Simulation summary

We ran DFT (r2SCAN) on Zn₃CuSr₃ (#12) and found that its occupation n_3d per Cu atom is 9.9, its normalized first moment of the occupied Cu 3d projected density of states about EF is -2.99 eV, its occupation n_3d per Zn atom is 10 and its normalized first moment of the occupied Zn 3d projected density of states about EF is -7.35 eV.
We ran r2SCAN+rVV10 on C₈H₁₂CdN₁₀O₂ (#9) and found that its bulk modulus is 18 GPa.
We ran DFT (r2SCAN) on ZnMg₂Ca₂ (#166) and found that its E_form is -0.11 eV atom⁻¹.
We ran DFT (r2SCAN) on AlCa₂GeAs (#11) and found that its first-order pressure coefficient of the electronic gap is -18.8 meV/GPa, its calculated hydrostatic deformation potential of the gap (dE_g/dlnV) is 0.96 eV, its calculated volume deformation potential of the minimum direct band gap is 0.96 eV and its bulk modulus of elasticity is 51.3 GPa.
When Ga27As26N (F-43m) is calculated with DFT (r2SCAN), the B/G ratio is 1.53, the longitudinal elastic wave velocity (vl) is 5.10 km s⁻¹, the shear wave velocity is 3.01 km s⁻¹, the average speed of sound is 3.34 km s⁻¹, the Debye temperature is 353 K and the glass limit of κ_lat is 0.78 W/m-K.
We ran DFT (r2SCAN) on SrAgAsO4 (Cmcm) and found that its zz component of the Ag electric-field-gradient tensor in its principal axis system is -10.1 ×10²¹ V/m², its ηQ(Ag) is 0.53, its zz component of the Sr electric-field-gradient tensor in its principal axis system is 2.65 ×10²¹ V/m², its ηQ(Sr) is 0.75, its absolute value of the nuclear quadrupole coupling constant of strontium is 19.6 MHz and its highest NQR transition frequency for Sr is 3.10 MHz.
We ran DFT (r2SCAN) on Sr2Ni15Cu2 (R-3m) and found that its absolute value of the nuclear quadrupole coupling constant of copper is 12.6 MHz and its highest NQR transition frequency for Cu is 6.31 MHz.
When ReAcO₄F₂ (#1) is calculated with DFT (r2SCAN), the shortest Re–O distance is 1.72 Å and the shortest Ac–F distance is 2.42 Å.
When SrGeV₂O₈ (#12) is calculated with DFT (r2SCAN), the absolute value of the nuclear quadrupole coupling constant of germanium is 3.99 MHz, the highest NQR transition frequency for Ge is 0.665 MHz, the zz component of the V electric-field-gradient tensor in its principal axis system is 1.28 ×10²¹ V/m², the ηQ(V) is 0.16, the absolute value of the nuclear quadrupole coupling constant of vanadium is 1.61 MHz and the highest NQR transition frequency for V is 0.344 MHz.
We ran DFT (r2SCAN) on Co₃Sc₂Si₅ (#15) and found that its zz component of the Sc electric-field-gradient tensor in its principal axis system is -1.02 ×10²¹ V/m², its ηQ(Sc) is 0.85, its absolute value of the nuclear quadrupole coupling constant of scandium is 5.45 MHz and its highest NQR transition frequency for Sc is 1.08 MHz.
We ran r2SCAN+rVV10 shifted to the HSE06 gap on C₁₆H₇CuN₉ (#2) and found that its refractive index extrapolated to infinite wavelength is 1.81, its clamped-ion dielectric permittivity ε(∞) is 3.27, its index of refraction at 589 nm is 1.87, its double refraction at long wavelengths is 0.344, its Δn(589 nm) is 0.399 and its photon energy at which the direct absorption coefficient reaches 1 μm⁻¹ is 2.66 eV.
When Zn₃ScY₂ (#123) is calculated with DFT (r2SCAN), the bulk modulus is 71 GPa.
We ran DFT (r2SCAN) on Cu₂Pt₂Y (#139) and found that its real part ε1 of the complex permittivity for 633 nm light is -1.7 and its imaginary part of the dielectric function at 633 nm is 21.
When Ir₃Ca₂Ge₅ (#72) is calculated with DFT (r2SCAN), the average interband dielectric loss factor ε″ over the 800–2500 nm band is 27.
We ran r2SCAN+U on Mn₈La₇CaO₂₄ (#221) and found that its magnetization M is 0.78 μ_B/atom.
We ran DFT (r2SCAN) on Sr₂NaTeO₆ (#14) and found that its absolute value of the nuclear quadrupole coupling constant of strontium is 26.6 MHz, its highest NQR transition frequency for Sr is 4.42 MHz, its zz component of the Te electric-field-gradient tensor in its principal axis system is -3.54 ×10²¹ V/m² and its ηQ(Te) is 1.